DFT results

| Formula | Symmetry | Method | E_f [eV atom⁻¹] |
|---|---|---|---|
| InSbTe₃ | Cmc2₁, #36 | r²SCAN+rVV10 | -0.3 |